Simulation summary

N in P63/mmc, +1.5% uniaxial strain along [11-20] | HSE06+D3 | a 3.670 Å | ρ_calc 1.067 g/cc | ⟨dNN⟩ 1.102 Å | smallest first-neighbour distance of nitrogen 1.102 Å | largest N–ligand distance in the first coordination shell 1.102 Å | avg. transverse strain εT -0.414 % [experiment: unstrained N (hcp, P63/mmc): a = 4.05 Å; unstrained N2 (β, hcp, P63/mmc): density 0.995 g/cm³ (39 K, X-ray diffraction)]
Zn3In in R-3m | r2SCAN | a 3.103 Å | length of lattice vector c 25.39 Å | ρ_calc 7.317 g/cc | ⟨dNN⟩ 2.701 Å
SrCaS2 in R-3m | r2SCAN | a 4.155 Å | length of lattice vector c 20.37 Å | ρ_calc 3.137 g/cc | ⟨dNN⟩ 2.914 Å
NbNi2 in Immm, +2.4% biaxial strain in the (001) plane | r2SCAN | a 2.872 Å | b-axis lattice constant 3.572 Å | length of lattice vector c 7.735 Å | ρ_calc 8.803 g/cc | ⟨dNN⟩ 2.555 Å | smallest first-neighbour distance of nickel 2.555 Å